Computed values

WTaMo₄ in No. 65
functional: EAM (force field)
volume: 16.0 Å3/atom